DFT results

1. titanium–antimony neutral-atom pair in isolation, zero of energy at infinitely separated atoms, lowest electronic state obtained: scalar-relativistic ωB97M-V (remark: not checked against measurements) energy relative to the separated atoms at R = 2 Å 1.215 eV, energy relative to the separated atoms at R = 2.2 Å -0.577 eV, energy relative to the separated atoms at R = 2.4 Å -1.202 eV
2. an isolated pair of neutral P and S atoms, lowest electronic state found, relative to the separate atoms: scalar-relativistic LDA (remark: not checked against measurements) energy relative to the separated atoms at R = 1.5 Å -0.701 eV, energy relative to the separated atoms at R = 1.6 Å -3.421 eV, energy relative to the separated atoms at R = 1.8 Å -5.599 eV
3. boron–calcium neutral-atom pair in isolation, zero of energy at infinitely separated atoms, lowest electronic state obtained: scalar-relativistic MP2 (remark: not checked against measurements) energy relative to the separated atoms at R = 0.8 Å 69.60 eV, energy relative to the separated atoms at R = 0.9 Å 42.82 eV, energy relative to the separated atoms at R = 1 Å 26.97 eV, energy relative to the separated atoms at R = 1.1 Å 17.66 eV, energy relative to the separated atoms at R = 1.2 Å 12.13 eV, energy relative to the separated atoms at R = 1.3 Å 8.706 eV
4. niobium–cesium neutral-atom pair in isolation, zero of energy at infinitely separated atoms, lowest electronic state obtained: scalar-relativistic ωB97M-V (remark: not checked against measurements) energy relative to the separated atoms at R = 1.4 Å 59.79 eV, energy relative to the separated atoms at R = 1.5 Å 40.32 eV, energy relative to the separated atoms at R = 1.6 Å 27.16 eV, energy relative to the separated atoms at R = 1.8 Å 12.02 eV, energy relative to the separated atoms at R = 2 Å 4.943 eV, energy relative to the separated atoms at R = 2.2 Å 1.757 eV
5. an isolated pair of neutral K and Ta atoms, lowest electronic state found, relative to the separate atoms: scalar-relativistic MP2 (remark: not checked against measurements; lacks spin-orbit coupling, which matters here) energy relative to the separated atoms at R = 1.6 Å 12.70 eV, energy relative to the separated atoms at R = 1.8 Å 5.956 eV, energy relative to the separated atoms at R = 2.4 Å 0.652 eV, energy relative to the separated atoms at R = 2.6 Å -0.011 eV, energy relative to the separated atoms at R = 2.8 Å -0.223 eV
6. an isolated pair of neutral Ba and Au atoms, lowest electronic state found, relative to the separate atoms: scalar-relativistic CCSD(T) (remark: not checked against measurements) energy relative to the separated atoms at R = 0.45 Å 6451.6 eV, energy relative to the separated atoms at R = 0.5 Å 4676.6 eV, energy relative to the separated atoms at R = 0.6 Å 2609.1 eV, energy relative to the separated atoms at R = 0.7 Å 1508.6 eV, energy relative to the separated atoms at R = 0.8 Å 915.1 eV, energy relative to the separated atoms at R = 0.9 Å 570.8 eV
7. rhodium–iodine neutral-atom pair in isolation, zero of energy at infinitely separated atoms, lowest electronic state obtained: scalar-relativistic ωB97M-V (remark: not checked against measurements) energy relative to the separated atoms at R = 0.8 Å 661.9 eV, energy relative to the separated atoms at R = 0.9 Å 417.5 eV, energy relative to the separated atoms at R = 1 Å 269.3 eV, energy relative to the separated atoms at R = 1.1 Å 173.7 eV, energy relative to the separated atoms at R = 1.2 Å 111.4 eV, energy relative to the separated atoms at R = 1.3 Å 71.71 eV
8. carbon–thallium neutral-atom pair in isolation, zero of energy at infinitely separated atoms, lowest electronic state obtained: scalar-relativistic CCSD(T) (remark: not checked against measurements) energy relative to the separated atoms at R = 0.2 Å 7675.8 eV, energy relative to the separated atoms at R = 0.3 Å 3130.4 eV, energy relative to the separated atoms at R = 0.35 Å 2117.6 eV, energy relative to the separated atoms at R = 0.4 Å 1482.6 eV, energy relative to the separated atoms at R = 0.45 Å 1071.9 eV, energy relative to the separated atoms at R = 0.5 Å 793.6 eV
9. strontium–lead neutral-atom pair in isolation, zero of energy at infinitely separated atoms, lowest electronic state obtained: scalar-relativistic LDA (remark: not checked against measurements; lacks spin-orbit coupling, which matters here) energy relative to the separated atoms at R = 1.1 Å 183.8 eV, energy relative to the separated atoms at R = 1.2 Å 123.2 eV, energy relative to the separated atoms at R = 1.3 Å 83.89 eV, energy relative to the separated atoms at R = 1.4 Å 57.64 eV, energy relative to the separated atoms at R = 1.5 Å 39.77 eV, energy relative to the separated atoms at R = 1.6 Å 27.46 eV
10. ruthenium–lutetium neutral-atom pair in isolation, zero of energy at infinitely separated atoms, lowest electronic state obtained: scalar-relativistic LDA (remark: not checked against measurements) energy relative to the separated atoms at R = 1.4 Å 20.12 eV, energy relative to the separated atoms at R = 1.5 Å 8.877 eV, energy relative to the separated atoms at R = 1.6 Å 2.168 eV, energy relative to the separated atoms at R = 1.8 Å -3.696 eV, energy relative to the separated atoms at R = 2 Å -5.464 eV
11. lithium–gallium neutral-atom pair in isolation, zero of energy at infinitely separated atoms, lowest electronic state obtained: scalar-relativistic MP2 (remark: not checked against measurements) energy relative to the separated atoms at R = 0.3 Å 770.7 eV, energy relative to the separated atoms at R = 0.35 Å 531.2 eV, energy relative to the separated atoms at R = 0.4 Å 383.2 eV, energy relative to the separated atoms at R = 0.45 Å 285.5 eV, energy relative to the separated atoms at R = 0.5 Å 216.7 eV, energy relative to the separated atoms at R = 0.6 Å 127.1 eV
12. yttrium–tantalum neutral-atom pair in isolation, zero of energy at infinitely separated atoms, lowest electronic state obtained: scalar-relativistic MP2 (remark: not checked against measurements; lacks spin-orbit coupling, which matters here) energy relative to the separated atoms at R = 1.1 Å 136.7 eV, energy relative to the separated atoms at R = 1.2 Å 86.30 eV, energy relative to the separated atoms at R = 1.3 Å 54.66 eV, energy relative to the separated atoms at R = 1.4 Å 33.61 eV, energy relative to the separated atoms at R = 2 Å -0.882 eV
13. an isolated pair of neutral Zn and Pt atoms, lowest electronic state found, relative to the separate atoms: scalar-relativistic ωB97M-V (remark: not checked against measurements) energy relative to the separated atoms at R = 0.35 Å 8142.8 eV, energy relative to the separated atoms at R = 0.4 Å 5540.5 eV, energy relative to the separated atoms at R = 0.45 Å 3902.5 eV, energy relative to the separated atoms at R = 0.5 Å 2805.8 eV, energy relative to the separated atoms at R = 0.6 Å 1472.9 eV, energy relative to the separated atoms at R = 0.7 Å 806.1 eV
14. zirconium–gold neutral-atom pair in isolation, zero of energy at infinitely separated atoms, lowest electronic state obtained: scalar-relativistic Hartree-Fock (remark: not checked against measurements) energy relative to the separated atoms at R = 1.4 Å 43.21 eV, energy relative to the separated atoms at R = 1.5 Å 28.36 eV, energy relative to the separated atoms at R = 1.6 Å 18.75 eV, energy relative to the separated atoms at R = 1.8 Å 8.145 eV, energy relative to the separated atoms at R = 2 Å 3.017 eV, energy relative to the separated atoms at R = 2.2 Å 0.404 eV
15. titanium–arsenic neutral-atom pair in isolation, zero of energy at infinitely separated atoms, lowest electronic state obtained: scalar-relativistic Hartree-Fock (remark: not checked against measurements) energy relative to the separated atoms at R = 2 Å 2.023 eV
16. zirconium–molybdenum neutral-atom pair in isolation, zero of energy at infinitely separated atoms, lowest electronic state obtained: scalar-relativistic ωB97M-V (remark: not checked against measurements) energy relative to the separated atoms at R = 1.3 Å 38.37 eV, energy relative to the separated atoms at R = 1.4 Å 21.29 eV, energy relative to the separated atoms at R = 1.5 Å 10.80 eV, energy relative to the separated atoms at R = 1.6 Å 4.608 eV, energy relative to the separated atoms at R = 1.8 Å -0.678 eV, energy relative to the separated atoms at R = 2 Å -2.168 eV
17. sodium–nickel neutral-atom pair in isolation, zero of energy at infinitely separated atoms, lowest electronic state obtained: scalar-relativistic r2SCAN (remark: not checked against measurements) energy relative to the separated atoms at R = 1 Å 46.97 eV, energy relative to the separated atoms at R = 1.1 Å 28.33 eV, energy relative to the separated atoms at R = 1.2 Å 17.25 eV, energy relative to the separated atoms at R = 1.3 Å 10.65 eV, energy relative to the separated atoms at R = 1.4 Å 6.661 eV, energy relative to the separated atoms at R = 1.5 Å 4.185 eV
18. boron–thallium neutral-atom pair in isolation, zero of energy at infinitely separated atoms, lowest electronic state obtained: scalar-relativistic PBE0 (remark: not checked against measurements; lacks spin-orbit coupling, which matters here) energy relative to the separated atoms at R = 0.8 Å 137.2 eV, energy relative to the separated atoms at R = 0.9 Å 84.80 eV, energy relative to the separated atoms at R = 1 Å 53.67 eV, energy relative to the separated atoms at R = 1.1 Å 34.44 eV, energy relative to the separated atoms at R = 1.2 Å 22.11 eV, energy relative to the separated atoms at R = 1.3 Å 13.99 eV
19. helium–platinum neutral-atom pair in isolation, zero of energy at infinitely separated atoms, lowest electronic state obtained: scalar-relativistic r2SCAN (remark: not checked against measurements; lacks spin-orbit coupling, which matters here) energy relative to the separated atoms at R = 0.6 Å 140.7 eV, energy relative to the separated atoms at R = 0.7 Å 80.24 eV, energy relative to the separated atoms at R = 0.8 Å 46.61 eV, energy relative to the separated atoms at R = 0.9 Å 27.11 eV, energy relative to the separated atoms at R = 1 Å 15.59 eV, energy relative to the separated atoms at R = 1.1 Å 8.813 eV
20. an isolated pair of neutral Tc and Sb atoms, lowest electronic state found, relative to the separate atoms: scalar-relativistic LDA (remark: not checked against measurements) energy relative to the separated atoms at R = 0.8 Å 606.1 eV, energy relative to the separated atoms at R = 0.9 Å 378.4 eV, energy relative to the separated atoms at R = 1 Å 244.9 eV, energy relative to the separated atoms at R = 1.1 Å 160.2 eV, energy relative to the separated atoms at R = 1.2 Å 104.6 eV, energy relative to the separated atoms at R = 1.3 Å 67.87 eV
21. titanium–germanium neutral-atom pair in isolation, zero of energy at infinitely separated atoms, lowest electronic state obtained: scalar-relativistic ωB97M-V (remark: not checked against measurements) energy relative to the separated atoms at R = 1.2 Å 42.15 eV, energy relative to the separated atoms at R = 1.3 Å 26.95 eV, energy relative to the separated atoms at R = 1.4 Å 17.27 eV, energy relative to the separated atoms at R = 1.5 Å 10.87 eV, energy relative to the separated atoms at R = 1.6 Å 6.449 eV, energy relative to the separated atoms at R = 1.8 Å 1.717 eV
22. potassium–cadmium neutral-atom pair in isolation, zero of energy at infinitely separated atoms, lowest electronic state obtained: scalar-relativistic Hartree-Fock (remark: not checked against measurements) energy relative to the separated atoms at R = 1.2 Å 66.92 eV, energy relative to the separated atoms at R = 1.3 Å 47.14 eV, energy relative to the separated atoms at R = 1.4 Å 33.54 eV, energy relative to the separated atoms at R = 1.5 Å 24.14 eV, energy relative to the separated atoms at R = 1.6 Å 17.62 eV, energy relative to the separated atoms at R = 1.8 Å 9.864 eV
23. an isolated pair of neutral Ar and V atoms, lowest electronic state found, relative to the separate atoms: scalar-relativistic MP2 (remark: not checked against measurements) energy relative to the separated atoms at R = 1.1 Å 53.10 eV, energy relative to the separated atoms at R = 1.2 Å 36.18 eV, energy relative to the separated atoms at R = 1.3 Å 24.74 eV, energy relative to the separated atoms at R = 1.4 Å 17.06 eV, energy relative to the separated atoms at R = 1.5 Å 11.71 eV, energy relative to the separated atoms at R = 1.6 Å 7.994 eV
24. Cu + Cu system (two neutral atoms in free space), zero of energy at infinitely separated atoms, lowest electronic state obtained: scalar-relativistic CCSD(T) (remark: not checked against measurements) energy relative to the separated atoms at R = 1.8 Å -0.589 eV, energy relative to the separated atoms at R = 2 Å -1.766 eV